Task: estimate the HSE06 result for Nb on Zn's site in zinc-blende ZnSe [F-43m].
Answer: free-to-bound emission linewidth at 300 K (electron capture in charge state +2) 0.30 eV

Q: What does PBEsol give for t-Hf₀.₂₅Zr₀.₇₅O₂:Gd (P42/nmc) with 6.25% Gd on the cation sublattice and 1.56% charge-compensating V_O on the O sublattice (zero stress, one Zr₂₃Hf₇Gd₂O₆₃ special quasirandom structure (SQS)) (remark: not checked against measurements)?
A: The minimum pseudocubic lattice parameter is 5.089 Å, the intermediate pseudo-cubic cell parameter is 5.098 Å and the longest edge of the pseudocubic cell is 5.163 Å.

Task: estimate the PBEsol ΔSCF on r²SCAN+rVV10 geometries result for an O atom (bonded to Mo) of intact adsorbed MoO2Cl2 on pristine Pd(111) (θ = 0.95 nm⁻²) (remark: its lab check passed, but had no case like this; at best metastable, as a reacted form is lower).
Answer: BE(O 1s) relative to the Fermi edge with single-line experimental calibration 529.48 eV

Task: estimate the CCSD(T)//ωB97X-D3(BJ) result for the gas-phase dissociative electron attachment e⁻ + BMe3(thf) → BMe2(thf)⁻ (as loosely held pieces) + CH3 (thf: tetrahydrofuran) (remark: not checked against measurements).
Answer: thermodynamic energy threshold E_thr at 0 K 4.30 eV